Calculated properties

Within r2SCAN+rVV10, orthorhombic SrAuNpTe₃ [No. 63] is found to have an energy separation to the next valence band of the same spin of 0.04 eV.
monoclinic KNaMnCl₄ [No. 11] was studied in r2SCAN+U+rVV10, where its energy separation to the next valence band of the same spin equals 0.23 eV.
rhombohedral AgRuCl₆ [No. 148] was studied in r²SCAN, where its energy separation to the next valence band of the same spin equals 0.00 eV.
monoclinic CaCuAs₂O₇ [No. 14] was studied in r²SCAN, where its energy separation to the next valence band of the same spin equals 0.00 eV.
monoclinic AcCoAsO₆ [No. 5] was studied in r2SCAN+U, where its energy separation to the next valence band of the same spin equals 0.19 eV.
monoclinic NaOs(PO₄)₂ [No. 12] was studied in r²SCAN, where its energy separation to the next valence band of the same spin equals 0.05 eV.
Within r2SCAN+U, monoclinic BaMn(AsO₄)₂ [No. 12] is found to have an energy separation to the next valence band of the same spin of 0.10 eV.
Within r2SCAN+U, rhombohedral Co₂FeGeO₆ [No. 146] is found to have an energy separation to the next valence band of the same spin of 0.00 eV.
Within r2SCAN+rVV10, PdNbI6 [C2/m] is found to have an energy separation to the next valence band of the same spin of 0.22 eV.
rhombohedral Cd₃MnBr₈ [No. 166] was studied in r2SCAN+U+rVV10, where its energy separation to the next valence band of the same spin equals 0.15 eV.
Within r2SCAN+U, FeAl2O4 [I41/amd] is found to have an energy separation to the next valence band of the same spin of 1.64 eV.
rhombohedral Li₂MnSn₃O₈ [No. 166] was studied in r2SCAN+U, where its energy separation to the next valence band of the same spin equals 0.00 eV.